Calculated properties

* Ru [P6<sub>3</sub>/mmc], brittle cleavage along a (0001) sheet of As solutes occupying Ru lattice sites, Γ_As = 3.95 nm⁻² (1 per 4 primitive 2D cells), cell charge q = 0, cleaved between atomic planes spaced by 2.13 Å: RPBE on rescaled r2SCAN geometries (remark: the same calculation in r2SCAN missed its lab check; may be of another magnetic state) change in relaxed work of separation per As atom (bulk-to-surface segregation energy, negative if embrittling) -1.89 eV, relative change in relaxed work of separation with respect to the pure crystal -24.0 %